Calculated properties

## Co2PBr (P-6m2)
PET-OMat-S (machine-learned potential) results
ΔHf: -0.20 eV/atom

## InS (R3m), sheet, thickness 1 layer
PBE+D3(BJ) results
ΔHf: -0.53 eV/atom

## Ga8Te4Se3S (P3m1)
r2SCAN+rVV10 results
remark: doubtful: it includes the strain energy of another functional's geometry
ΔHf: -0.51 eV/atom

## KLaZr2O6 (I-42m)
PBEsol results
ΔHf: -3.29 eV/atom

## Fe3Co5 (Amm2)
PBE results
remark: doubtful: it includes the strain energy of another functional's geometry
ΔHf: 0.09 eV/atom

## In3Al5As8 (Amm2)
LDA results
ΔHf: -0.36 eV/atom

## CuP2 (P21/c)
PBE results
ΔHf: -0.14 eV/atom
measured: formation enthalpy = -121 kJ/mol (298.15 K)

## Hf6ZrN7 (C2/m)
LDA results
remark: doubtful: it includes the strain energy of another functional's geometry
ΔHf: -2.13 eV/atom

## AgO4I (I41/a)
PBE results
remark: doubtful: it includes the strain energy of another functional's geometry
ΔHf: -0.10 eV/atom

## Hf3Zr3N4O6 (Cm)
PBEsol results
remark: doubtful: it includes the strain energy of another functional's geometry
ΔHf: -2.91 eV/atom

## Cu2In2STeSe2 (C2)
r²SCAN results
remark: doubtful: it includes the strain energy of another functional's geometry
ΔHf: -0.52 eV/atom

## PdTa2Te3Se3, sheet
PBE results
ΔHf: -0.50 eV/atom

## TiNbRuAl2 (I4mm)
LDA results
remark: doubtful: it includes the strain energy of another functional's geometry
ΔHf: -0.38 eV/atom

## In2Al4P3As3 (Cm)
AM05 results
remark: doubtful: it includes the strain energy of another functional's geometry
ΔHf: -0.37 eV/atom

## GeSiN2O (Cm)
SevenNet-0 (machine-learned potential) results
ΔHf: -1.14 eV/atom

## MgCd2ZnS4 (P3m1)
PBEsol results
ΔHf: -0.85 eV/atom